Simulation summary

Q: What does r²SCAN give for CeRhZn (Pnma)?
A: The electrons per atom (filled shells, Zn 3d) is 9.9 and the band centre from the Fermi level (filled shells, Zn 3d) is -7.21 eV.

Task: estimate the r2SCAN+rVV10 result for CsRhP2S7 (C2).
Answer: electrons per atom (filled shells, Cs 5p) 6.0, band centre from the valence band top (filled shells, Cs 5p) -7.68 eV, electrons per atom (filled shells, Rh 4d) 7.9, band centre from the valence band top (filled shells, Rh 4d) -2.35 eV, electrons per atom (filled shells, P 3p) 2.8 and electrons per atom (filled shells, S 3p) 4.5

Q: What does r²SCAN give for La2Pd3Zn6 (P-62m)?
A: The electrons per atom (filled shells, La 5d) is 2.3, the band centre from the Fermi level (filled shells, La 5d) is -2.49 eV, the electrons per atom (filled shells, La 4f) is 0.2, the band centre from the Fermi level (filled shells, La 4f) is -1.95 eV, the electrons per atom (filled shells, Pd 4d) is 9.4 and the band centre from the Fermi level (filled shells, Pd 4d) is -3.40 eV.

Q: What does r2SCAN+U give for Y4NiCr3O12 (P-1)?
A: The electrons per atom (filled shells, Y 4d) is 1.2, the band centre from the valence band top (filled shells, Y 4d) is -3.84 eV, the electrons per atom (filled shells, Ni 3d) is 8.2, the band centre from the valence band top (filled shells, Ni 3d) is -3.36 eV, the electrons per atom (filled shells, Cr 3d) is 4.1 and the band centre from the valence band top (filled shells, Cr 3d) is -2.74 eV.

Q: What does r²SCAN give for CsIn(CO3)2 (R-3)?
A: The electrons per atom (filled shells, C 2p) is 1.4, the band centre from the valence band top (filled shells, C 2p) is -5.91 eV, the electrons per atom (filled shells, O 2p) is 4.8 and the band centre from the valence band top (filled shells, O 2p) is -3.05 eV.

Q: What does r²SCAN give for PbBi2TeO8 (Cmmm)?
A: The electrons per atom (filled shells, Bi 6p) is 1.2, the band centre from the valence band top (filled shells, Bi 6p) is -4.81 eV, the electrons per atom (filled shells, Te 5s) is 0.7, the band centre from the valence band top (filled shells, Te 5s) is -10.66 eV, the electrons per atom (filled shells, Te 5p) is 1.3 and the band centre from the valence band top (filled shells, Te 5p) is -6.31 eV.

Q: What does r2SCAN+U give for Mn3Cr2Sn(PO4)6 (P1)?
A: The electrons per atom (filled shells, Sn 5p) is 0.9, the band centre from the valence band top (filled shells, Sn 5p) is -7.51 eV, the electrons per atom (filled shells, P 3p) is 1.0, the band centre from the valence band top (filled shells, P 3p) is -6.84 eV, the electrons per atom (filled shells, O 2p) is 5.1 and the band centre from the valence band top (filled shells, O 2p) is -4.68 eV.

Task: estimate the r2SCAN+rVV10 result for BaLaIr (R-3m).
Answer: electrons per atom (filled shells, Ir 5d) 8.3 and band centre from the Fermi level (filled shells, Ir 5d) -2.29 eV

Task: estimate the r²SCAN result for LaYPd2 (Amm2).
Answer: electrons per atom (filled shells, Pd 4d) 9.3 and band centre from the Fermi level (filled shells, Pd 4d) -3.41 eV

Q: What does r2SCAN+U give for Ra2LaCu2TaO8 (P4/mmm)?
A: The electrons per atom (filled shells, La 5d) is 1.2, the band centre from the valence band top (filled shells, La 5d) is -2.61 eV, the electrons per atom (filled shells, La 4f) is 0.2, the band centre from the valence band top (filled shells, La 4f) is -1.37 eV, the electrons per atom (filled shells, Cu 3d) is 9.3 and the band centre from the valence band top (filled shells, Cu 3d) is -3.54 eV.

Q: What does r2SCAN+rVV10 give for SrThP2 (R-3m)?
A: The electrons per atom (filled shells, Th 6d) is 2.5, the electrons per atom (filled shells, Th 5f) is 0.5, the band centre from the valence band top (filled shells, Th 5f) is -0.86 eV, the electrons per atom (filled shells, P 3p) is 4.2 and the band centre from the valence band top (filled shells, P 3p) is -1.31 eV.

Task: estimate the r²SCAN result for CsTlSc2S4 (P-6m2).
Answer: electrons per atom (filled shells, S 3p) 4.9 and band centre from the valence band top (filled shells, S 3p) -2.31 eV